Relaxed structures from a DFT study of these cases:
- an O vacancy with added N near the interface of amorphous ZrO2 on amorphous Al2O3
- an O vacancy near the interface of amorphous ZrO2 on amorphous Al2O3

They can include metastable forms and reference structures, such as a clean host or a free molecule. Learned potentials proposed many of the starting structures, and made any amorphous part.

A periodic cell (Al52NO157Zr40, charge +1), relaxed in HSE06:
250
Lattice="11 0 0 0 11 0 0 0 23.5601" pbc="T T T"
Al 3.287 7.126 0.101
O 0.686 4.504 0.158
Zr 0.002 6.55 0.181
Zr 4.604 2.217 0.42
Zr 1.085 9.464 0.377
O 9.589 3.075 0.534
O 7.056 7.244 0.499
O 2.284 0.138 0.581
O 3.73 5.405 0.572
Zr 8.105 1.776 0.799
O 10.043 8.264 1.053
Zr 8.006 8.894 1.056
Zr 4.457 9.97 1.078
O 1.577 7.575 1.322
O 8.55 10.921 1.405
O 4.343 7.753 1.464
O 7.417 4.99 1.585
O 0.849 1.938 1.675
O 6.283 9.79 1.768
Zr 5.357 5.752 1.886
O 4.318 1.032 1.991
O 4.99 3.626 2.006
O 10.213 5.829 2.111
Zr 0.012 3.796 2.159
O 0.704 9.867 2.357
O 6.953 1.587 2.574
Zr 2.071 0.577 2.757
O 3.29 9.827 2.752
Zr 10.68 8.093 3.026
O 1.615 4.29 3.11
O 8.494 8.947 3.109
Zr 3.026 7.894 3.323
Zr 8.331 5.359 3.364
O 3.963 6.097 3.392
O 6.678 6.698 3.374
Zr 7.456 10.774 3.425
Zr 5.204 2.327 3.574
O 9.515 3.607 3.566
O 1.274 7.133 3.936
O 3.334 1.522 4.136
O 9.091 0.73 4.173
O 6.998 3.919 4.175
O 9.444 6.983 4.363
O 1 0.752 4.461
O 6.088 9.582 4.471
Zr 2.745 4.891 4.596
O 4.477 3.841 4.691
Zr 7.514 7.953 4.855
O 10.928 8.986 4.938
Zr 8.398 2.5 4.994
O 6.528 1.459 5.159
O 3.529 8.29 5.276
Zr 10.431 10.841 5.505
O 7.615 5.987 5.649
O 1.892 3.366 5.713
O 8.515 9.683 5.651
Zr 5.958 4.709 5.909
Zr 2.37 1.372 5.962
Zr 10.995 7.168 6.006
O 1.682 5.902 6.089
Zr 4.876 9.485 6.166
O 10.049 1.938 6.257
O 10.299 5.196 6.279
O 4.182 0.434 6.403
O 4.254 5.828 6.376
O 7.794 3.518 6.654
O 6.585 8.333 6.655
O 1.32 10.841 6.745
O 5.025 3.288 7.17
Zr 0.804 4.162 7.224
Zr 3.019 6.94 7.439
O 1.201 8.108 7.384
Zr 5.871 1.463 7.48
Zr 8.594 5.302 7.489
O 9.494 7.336 7.636
Zr 7.915 9.705 7.581
O 9.998 10.458 7.567
O 7.88 0.825 7.701
O 6.529 5.385 7.89
O 5.926 10.374 7.917
O 1.528 2.295 7.951
O 3.867 8.725 7.972
Zr 9.682 1.614 8.249
O 10.073 3.776 8.417
Zr 0.816 9.865 8.429
O 1.611 5.577 8.506
Zr 5.256 4.321 8.948
O 4.288 1.125 9.055
O 6.356 2.574 9.211
O 4.101 6.172 9.36
O 3.378 3.576 9.52
O 8.645 5.649 9.522
O 8.528 9.275 9.505
Zr 4.424 10.097 9.499
O 2.338 10.623 9.534
O 0.035 0.656 9.559
Zr 2.268 1.73 9.784
Zr 9.574 7.436 9.94
O 9.043 2.171 10.098
O 0.37 8.572 10.109
O 5.868 8.566 10.176
Zr 2.326 5.078 10.309
O 1.01 3.615 10.628
Zr 9.557 4.09 10.617
O 5.869 10.974 10.789
Zr 5.53 1.933 10.967
O 5.494 4.131 11.036
Zr 4.562 7.318 11.036
O 2.395 6.989 11.143
O 10.581 5.993 11.154
O 3.566 9.127 11.22
Zr 7.375 9.644 11.188
Zr 10.204 0.904 11.468
O 3.629 1.725 11.476
O 8.517 7.853 11.595
O 1.263 1.4 11.804
Zr 1.508 8.92 11.849
O 8.264 0.36 11.914
O 8.172 4.439 12.052
N 3.096 6.064 12.098
O 10.198 2.811 12.216
O 6.182 6.579 12.177
Al 6.478 4.826 12.258
O 10.916 10.092 12.335
Al 0.903 3.196 12.392
O 6.407 2.117 12.83
Al 2.71 1.244 12.94
Al 10.737 6.223 12.916
Al 7.566 7.346 13.101
O 7.009 9.103 13.138
O 0.994 7.485 13.219
O 0.659 4.762 13.288
O 2.078 10.452 13.434
Al 8.069 1.377 13.459
O 2.198 2.894 13.591
O 9.056 6.262 13.677
O 4.197 0.649 13.819
O 9.813 0.816 13.814
Al 2.686 6.609 13.893
O 6.571 4.636 14.019
O 3.499 8.223 14.113
Al 0.261 10.713 14.1
Al 8.345 4.575 14.172
Al 5.586 1.568 14.326
O 8.605 2.848 14.408
Al 3.569 10.038 14.471
O 6.988 0.495 14.645
O 4.339 5.889 14.591
Al 6.835 9.725 14.795
Al 1.472 4.065 14.892
O 6.757 7.314 14.875
O 0.804 1.196 15.122
Al 10.163 2.138 15.1
Al 4.896 7.564 15.15
Al 5.349 4.639 15.284
O 1.922 5.803 15.315
O 5.167 9.498 15.373
O 10.743 9.659 15.413
O 5.18 2.837 15.512
O 10.774 3.822 15.538
O 8.165 9.193 15.828
O 8.368 5.202 15.976
O 3.024 10.791 15.981
Al 8.145 7.327 16.089
O 2.341 3.175 16.21
Al 2.138 1.327 16.263
O 9.919 7.087 16.378
O 9.531 1.218 16.474
Al 10.166 5.181 16.64
Al 9.258 10.418 16.561
Al 10.997 8.461 16.694
O 4.326 7.37 16.81
O 5.777 4.88 17.046
Al 2.155 6.229 17.045
Al 4.289 10.333 17.224
Al 5.433 2.44 17.297
O 5.225 0.769 17.43
O 1.571 7.918 17.355
O 7.177 2.854 17.521
Al 7.57 4.657 17.511
O 0.618 5.513 17.587
Al 8.425 1.652 17.746
O 7.312 7.146 17.673
O 10.297 9.703 17.825
O 7.961 10.967 17.821
O 2.406 1.525 17.97
Al 2.474 3.368 18.003
Al 5.576 7.629 17.991
O 9.492 4.358 18.12
O 3.115 5.184 18.103
O 5.499 9.359 18.191
O 2.924 10.063 18.425
O 4.335 3.171 18.579
Al 4.83 4.984 18.634
Al 2.075 8.649 18.901
Al 6.856 10.211 18.918
O 1.091 3.543 19.159
O 9.05 2.038 19.315
Al 0.061 5.045 19.263
O 7.531 5.102 19.255
O 5.256 6.587 19.353
Al 10.632 10.371 19.434
Al 2.612 0.494 19.482
Al 7.955 6.928 19.462
O 9.688 6.804 19.681
O 7.616 8.812 19.701
O 0.791 0.622 19.78
Al 8.731 3.813 19.773
O 0.608 8.966 19.844
O 1.062 6.213 20.222
O 2.977 7.91 20.196
O 6.632 0.398 20.287
Al 0.927 2.305 20.409
O 2.683 2 20.483
O 5.265 4.429 20.455
Al 3.906 3.214 20.605
Al 10.95 7.533 20.622
O 9.38 10.769 20.576
Al 8.193 1.259 20.713
O 10.172 4.197 20.753
O 3.675 10.621 20.788
O 7.745 3.013 21.038
Al 2.635 6.303 21.042
Al 5.66 6.069 21.174
O 7.214 6.937 21.184
O 2.921 4.524 21.379
Al 7.192 8.675 21.41
Al 3.906 8.864 21.404
Al 5.211 0.258 21.456
O 4.991 2.217 21.624
O 5.606 9.347 21.687
Al 6.312 3.448 21.852
O 4.274 6.945 21.95
O 0.404 2.408 22.122
O 0.025 8.049 22.322
Al 9.472 10.617 22.327
O 8.419 1.009 22.487
Al 10.295 3.842 22.57
O 6.328 5.056 22.595
O 8.339 9.286 22.601
O 1.921 6.354 22.714
O 9.377 5.492 22.957
Al 2.457 4.542 23.147
O 3.083 8.912 23.083
O 0.014 10.938 23.071
O 5.052 0.32 23.237
Al 1.233 1.529 23.502
O 6.538 2.679 23.508
O 2.733 2.771 23.463
Al 7.7 5.704 23.501

A periodic cell (Al52NO157Zr40, net moment 1 μB), relaxed in HSE06:
250
Lattice="11 0 0 0 11 0 0 0 23.5601" pbc="T T T"
Al 3.273 7.132 0.103
O 0.698 4.504 0.158
Zr 0.014 6.551 0.179
Zr 4.618 2.221 0.421
Zr 1.098 9.461 0.39
O 9.6 3.077 0.53
O 7.097 7.259 0.492
O 2.289 0.141 0.589
O 3.728 5.407 0.565
Zr 8.118 1.775 0.808
O 10.077 8.271 1.061
Zr 8.028 8.911 1.064
Zr 4.469 9.97 1.068
O 1.642 7.561 1.279
O 4.364 7.754 1.447
O 8.573 10.928 1.408
O 7.415 4.993 1.592
O 0.854 1.942 1.681
O 6.299 9.802 1.763
Zr 5.339 5.755 1.892
O 4.332 1.039 1.99
O 4.99 3.633 2.001
O 10.215 5.841 2.112
Zr 0.004 3.806 2.166
O 0.727 9.831 2.376
O 6.952 1.593 2.565
O 3.301 9.837 2.724
Zr 2.07 0.577 2.765
O 1.601 4.311 3.106
Zr 10.644 8.078 3.06
O 8.487 8.943 3.116
Zr 2.994 7.9 3.283
Zr 8.297 5.346 3.385
O 3.937 6.102 3.378
O 6.658 6.692 3.376
Zr 7.427 10.777 3.446
Zr 5.19 2.338 3.577
O 9.493 3.6 3.565
O 1.249 7.121 3.904
O 3.304 1.552 4.118
O 9.078 0.72 4.181
O 6.969 3.915 4.195
O 9.403 6.961 4.378
O 0.989 0.722 4.473
O 6.068 9.566 4.467
Zr 2.716 4.92 4.611
O 4.449 3.855 4.694
Zr 7.478 7.947 4.867
Zr 8.37 2.491 4.998
O 10.893 8.966 4.968
O 6.512 1.428 5.108
O 3.486 8.33 5.202
Zr 10.405 10.832 5.525
O 8.479 9.674 5.65
O 1.85 3.366 5.676
O 7.554 5.979 5.681
Zr 2.346 1.376 5.97
Zr 5.897 4.709 5.954
O 1.638 5.909 6.098
Zr 10.938 7.151 6.051
Zr 4.816 9.454 6.158
O 4.162 0.413 6.319
O 10.023 1.928 6.266
O 10.248 5.177 6.287
O 4.202 5.851 6.388
O 7.758 3.487 6.665
O 6.536 8.322 6.654
O 1.295 10.854 6.779
O 4.936 3.259 7.184
Zr 0.773 4.132 7.215
O 1.152 8.088 7.419
Zr 5.769 1.417 7.482
Zr 8.544 5.265 7.51
Zr 2.951 6.898 7.541
O 9.437 7.305 7.634
Zr 7.841 9.713 7.577
O 9.939 10.457 7.58
O 7.8 0.82 7.671
O 1.573 2.309 7.929
O 6.474 5.305 7.934
O 5.849 10.354 7.919
O 3.804 8.718 7.973
Zr 9.593 1.615 8.254
O 10.047 3.742 8.411
O 1.595 5.498 8.481
Zr 0.759 9.855 8.452
O 4.061 1.022 8.926
Zr 5.156 4.259 8.998
O 6.209 2.457 9.223
O 4.099 6.098 9.359
O 0.017 0.714 9.525
O 8.624 5.596 9.537
O 8.414 9.267 9.483
Zr 4.355 10.052 9.541
O 3.282 3.606 9.696
Zr 2.266 1.743 9.78
O 2.228 10.45 9.758
Zr 9.491 7.442 9.93
O 0.131 8.669 10.049
O 8.978 2.184 10.102
O 5.807 8.544 10.173
Zr 2.213 5.247 10.402
O 0.866 3.728 10.646
Zr 9.608 4.075 10.619
O 2.304 7.304 10.556
O 5.859 10.99 10.693
O 5.597 4.084 11.046
Zr 5.585 1.922 11.086
O 10.592 6.06 11.125
Zr 4.474 7.29 11.066
Zr 7.305 9.629 11.184
O 3.675 9.153 11.414
Zr 10.202 0.865 11.462
O 3.683 1.631 11.467
O 8.466 7.869 11.595
Zr 1.57 8.939 11.639
O 1.287 1.449 11.754
O 8.248 0.345 11.921
O 8.241 4.471 12.118
O 10.177 2.747 12.232
N 3.262 5.88 12.213
O 6.179 6.586 12.187
Al 6.528 4.857 12.264
O 10.957 10.114 12.299
Al 0.877 3.2 12.38
Al 2.722 1.239 12.93
O 6.454 2.111 12.904
Al 10.765 6.277 12.89
Al 7.553 7.365 13.116
O 1.1 7.477 13.088
O 6.979 9.118 13.155
O 0.606 4.765 13.276
O 2.106 10.482 13.415
Al 8.11 1.355 13.491
O 2.191 2.904 13.565
O 9.084 6.326 13.692
O 4.225 0.67 13.844
O 9.826 0.774 13.839
Al 2.728 6.622 13.864
O 6.613 4.65 14.027
Al 8.398 4.575 14.131
Al 0.307 10.688 14.071
O 3.527 8.222 14.183
Al 5.62 1.55 14.393
O 8.643 2.842 14.429
Al 3.572 10.041 14.456
O 7.026 0.48 14.691
O 4.378 5.897 14.683
Al 6.853 9.707 14.827
Al 1.491 4.077 14.867
O 6.769 7.345 14.904
O 0.833 1.194 15.107
Al 10.201 2.126 15.1
Al 4.905 7.568 15.201
Al 5.406 4.646 15.302
O 1.931 5.817 15.285
O 5.184 9.522 15.433
O 10.791 9.647 15.403
O 5.224 2.85 15.54
O 10.809 3.814 15.544
O 8.21 9.188 15.835
O 8.405 5.212 15.974
O 3.039 10.79 15.976
Al 8.186 7.316 16.088
Al 2.167 1.33 16.247
O 2.369 3.181 16.19
O 9.959 7.084 16.391
O 9.581 1.218 16.49
Al 10.206 5.18 16.63
Al 9.303 10.42 16.551
Al 0.036 8.46 16.689
O 4.342 7.395 16.866
Al 2.196 6.23 17.02
O 5.828 4.886 17.067
Al 4.34 10.316 17.186
Al 5.471 2.442 17.315
O 5.25 0.773 17.409
O 1.603 7.913 17.351
O 7.218 2.854 17.539
Al 7.617 4.66 17.515
O 0.664 5.502 17.575
O 7.35 7.155 17.684
Al 8.469 1.652 17.753
O 10.337 9.705 17.82
O 8.004 10.969 17.829
O 2.433 1.535 17.956
Al 2.499 3.375 17.984
Al 5.617 7.643 18.017
O 9.533 4.363 18.121
O 3.153 5.181 18.085
O 5.544 9.372 18.21
O 2.968 10.063 18.409
O 4.366 3.173 18.588
Al 4.865 4.991 18.634
Al 2.118 8.65 18.887
Al 6.904 10.213 18.929
O 1.126 3.542 19.158
O 9.088 2.045 19.325
Al 0.1 5.044 19.252
O 7.574 5.106 19.261
O 5.291 6.588 19.368
Al 10.668 10.37 19.431
Al 2.65 0.495 19.46
Al 7.992 6.93 19.469
O 9.723 6.813 19.683
O 7.655 8.813 19.718
O 0.827 0.621 19.77
Al 8.768 3.821 19.779
O 0.65 8.969 19.84
O 1.101 6.218 20.2
O 3.013 7.911 20.188
O 6.668 0.404 20.291
Al 0.966 2.3 20.406
O 2.718 1.993 20.477
O 5.3 4.431 20.457
Al 3.939 3.212 20.59
Al 10.991 7.536 20.617
O 9.418 10.775 20.576
Al 8.225 1.268 20.718
O 10.207 4.211 20.755
O 3.709 10.621 20.776
O 7.781 3.023 21.048
Al 2.668 6.302 21.032
Al 5.685 6.071 21.182
O 7.242 6.935 21.19
O 2.951 4.519 21.368
Al 7.22 8.67 21.424
Al 3.932 8.866 21.401
Al 5.237 0.263 21.452
O 5.022 2.217 21.613
O 5.634 9.348 21.693
Al 6.338 3.452 21.853
O 4.293 6.944 21.95
O 0.424 2.406 22.116
O 0.041 8.048 22.32
Al 9.495 10.621 22.327
O 8.441 1.011 22.489
Al 10.313 3.843 22.568
O 6.347 5.058 22.602
O 8.368 9.291 22.605
O 1.928 6.343 22.688
O 9.391 5.492 22.961
Al 2.467 4.541 23.134
O 3.098 8.921 23.07
O 0.032 10.939 23.078
O 5.061 0.326 23.232
Al 1.244 1.531 23.508
O 6.554 2.679 23.507
O 2.745 2.77 23.458
Al 7.716 5.707 23.514

A periodic cell (Al52NO157Zr40, charge -1), relaxed in HSE06:
250
Lattice="11 0 0 0 11 0 0 0 23.5601" pbc="T T T"
Al 3.296 7.137 0.09
O 0.72 4.511 0.159
Zr 0.034 6.558 0.188
Zr 4.651 2.237 0.429
Zr 1.102 9.469 0.392
O 9.614 3.088 0.515
O 7.103 7.24 0.536
O 2.288 0.151 0.574
O 3.758 5.415 0.554
Zr 8.132 1.779 0.774
Zr 8.023 8.924 1.036
O 10.08 8.284 1.056
Zr 4.476 9.983 1.053
O 1.666 7.566 1.264
O 4.376 7.763 1.443
O 8.591 10.934 1.366
O 7.418 4.992 1.617
O 0.868 1.968 1.673
O 6.305 9.818 1.744
Zr 5.347 5.796 1.915
O 4.328 1.057 1.987
O 4.996 3.663 2.021
O 10.226 5.858 2.115
Zr 0.009 3.832 2.183
O 0.727 9.834 2.376
O 6.928 1.609 2.488
O 3.292 9.855 2.688
Zr 2.075 0.602 2.759
O 1.592 4.339 3.141
Zr 10.601 8.108 3.073
O 8.477 8.96 3.106
Zr 2.966 7.929 3.275
Zr 8.277 5.359 3.418
O 3.918 6.129 3.386
O 6.644 6.708 3.403
Zr 7.418 10.82 3.441
Zr 5.199 2.372 3.588
O 9.491 3.627 3.579
O 1.218 7.157 3.922
O 9.091 0.766 4.137
O 3.296 1.593 4.104
O 6.962 3.947 4.242
O 9.375 6.976 4.395
O 6.054 9.595 4.449
O 0.98 0.759 4.454
Zr 2.727 4.951 4.648
O 4.451 3.868 4.764
Zr 7.452 7.986 4.883
O 6.561 1.404 4.996
Zr 8.359 2.513 5.009
O 10.851 8.991 4.983
O 3.47 8.442 5.148
Zr 10.383 10.877 5.52
O 8.441 9.746 5.637
O 1.843 3.405 5.698
O 7.524 6.021 5.747
Zr 2.332 1.418 5.962
Zr 5.862 4.766 6.059
O 1.652 5.953 6.134
Zr 10.949 7.167 6.057
Zr 4.789 9.534 6.152
O 4.154 0.509 6.327
O 9.97 1.927 6.287
O 10.255 5.203 6.313
O 4.2 5.948 6.406
O 7.74 3.496 6.707
O 6.508 8.399 6.658
O 1.261 10.899 6.753
O 4.917 3.362 7.332
Zr 0.796 4.178 7.264
O 1.118 8.124 7.443
Zr 8.543 5.252 7.561
Zr 2.935 6.943 7.632
Zr 7.794 9.815 7.572
O 9.897 10.514 7.57
Zr 5.704 1.519 7.657
O 9.429 7.277 7.681
O 7.742 0.907 7.779
O 5.801 10.424 7.922
O 1.577 2.337 7.951
O 6.479 5.337 8.029
O 3.771 8.799 7.958
Zr 9.548 1.696 8.298
O 10.075 3.762 8.413
Zr 0.725 9.932 8.445
O 1.634 5.503 8.529
O 4.052 1.115 8.931
Zr 5.162 4.367 9.213
O 6.209 2.566 9.375
O 4.092 6.186 9.393
O 8.358 9.291 9.435
O 10.919 0.752 9.545
O 8.64 5.546 9.61
Zr 4.315 10.134 9.55
O 2.195 10.546 9.717
Zr 2.293 1.874 9.816
O 3.251 3.711 9.8
Zr 9.473 7.466 9.862
O 0.042 8.78 10.028
O 8.981 2.323 10.2
O 5.721 8.611 10.167
O 2.262 7.461 10.412
Zr 2.108 5.412 10.548
O 5.865 0.067 10.651
O 0.835 3.74 10.675
Zr 9.7 4.151 10.734
O 10.728 6.146 11.012
Zr 4.352 7.423 11.093
Zr 7.255 9.652 11.143
Zr 5.632 2.004 11.239
O 5.533 4.124 11.318
O 3.591 9.281 11.438
Zr 10.19 0.9 11.492
O 3.721 1.631 11.499
O 8.335 7.796 11.465
Zr 1.484 8.995 11.599
O 1.324 1.459 11.745
O 8.259 0.328 11.924
N 3.413 5.795 12.193
O 5.967 6.728 12.311
O 10.925 10.147 12.294
O 10.252 2.71 12.373
Al 0.934 3.218 12.411
O 9.06 4.909 12.592
Al 5.189 5.202 12.782
Al 2.727 1.198 12.931
Al 10.464 6.231 12.857
O 6.479 1.935 13.036
Al 7.479 7.406 13.037
O 0.953 7.488 12.973
O 6.954 9.159 13.105
O 0.789 4.908 13.203
O 2.076 10.418 13.417
Al 8.08 1.135 13.595
O 2.244 2.896 13.573
Al 2.4 6.563 13.627
O 4.196 0.589 13.851
O 9.798 0.648 13.914
O 6.546 4.475 13.935
O 9.019 6.989 13.915
Al 8.289 4.339 14.112
O 3.434 8.059 14.104
Al 0.305 10.622 14.084
Al 3.53 9.938 14.436
Al 5.619 1.358 14.474
O 8.582 2.66 14.49
O 4.558 5.612 14.556
O 6.994 0.284 14.804
Al 1.577 4.069 14.861
O 6.65 7.423 14.89
Al 6.803 9.476 14.863
O 0.876 1.161 15.048
Al 10.229 2.063 15.063
Al 4.806 7.377 15.076
O 2.063 5.792 15.244
O 10.858 3.78 15.432
Al 5.527 4.41 15.388
O 5.069 9.423 15.396
O 10.854 9.586 15.43
O 5.284 2.631 15.682
Al 8.38 7.224 15.731
O 8.458 5.134 15.815
O 8.253 9.106 15.828
O 3.061 10.77 15.972
Al 2.179 1.302 16.226
O 2.405 3.144 16.184
O 10.071 6.982 16.384
O 9.704 1.179 16.516
Al 9.316 10.365 16.545
Al 10.312 5.139 16.566
Al 0.076 8.394 16.712
O 4.267 7.14 16.754
Al 2.38 6.218 16.987
O 5.877 4.84 17.078
Al 4.33 10.211 17.159
O 1.653 7.862 17.368
Al 5.587 2.268 17.458
Al 7.685 4.831 17.5
O 0.8 5.412 17.507
O 7.451 6.922 17.529
O 7.29 2.849 17.585
O 5.38 0.567 17.674
Al 8.565 1.654 17.736
Al 5.679 7.44 17.818
O 10.349 9.641 17.825
O 8.033 10.982 17.781
O 2.496 1.499 17.935
Al 2.53 3.341 17.976
O 5.551 9.163 18.006
O 9.57 4.422 18.069
O 3.219 5.089 18.119
O 2.989 10.017 18.402
O 4.447 3.078 18.618
Al 4.931 4.895 18.659
Al 6.755 10.267 18.736
Al 2.133 8.613 18.897
O 1.135 3.489 19.134
Al 0.161 5.017 19.192
O 9.182 2.034 19.318
O 7.615 5.104 19.29
O 5.351 6.538 19.28
Al 2.675 0.464 19.447
Al 8.008 6.966 19.399
Al 10.68 10.332 19.419
O 7.584 8.847 19.558
O 0.847 0.589 19.739
O 9.732 6.878 19.652
Al 8.787 3.809 19.753
O 0.687 8.956 19.858
O 6.668 0.374 20.244
O 1.119 6.203 20.171
O 3.048 7.881 20.178
Al 0.965 2.261 20.391
O 2.722 1.968 20.469
O 5.298 4.428 20.466
Al 3.942 3.186 20.605
Al 0.005 7.52 20.614
O 9.431 10.742 20.563
Al 8.235 1.232 20.663
O 10.222 4.22 20.731
O 3.73 10.605 20.755
O 7.766 2.979 20.971
Al 2.693 6.28 21.017
Al 5.747 6.091 21.136
O 7.262 7.009 21.123
Al 7.239 8.749 21.291
Al 5.256 0.259 21.438
O 2.952 4.499 21.364
Al 3.962 8.848 21.389
O 5.042 2.208 21.605
O 5.65 9.363 21.681
Al 6.363 3.455 21.819
O 4.335 6.932 21.923
O 0.441 2.407 22.105
O 0.056 8.035 22.319
Al 9.494 10.618 22.318
O 8.442 1.014 22.449
O 6.439 5.075 22.536
Al 10.336 3.856 22.554
O 8.355 9.291 22.564
O 1.955 6.344 22.672
O 9.414 5.499 22.965
Al 2.489 4.546 23.134
O 3.122 8.921 23.053
O 0.032 10.934 23.069
O 5.072 0.341 23.223
Al 1.263 1.55 23.505
O 6.571 2.714 23.483
O 2.773 2.776 23.457
Al 7.743 5.7 23.54
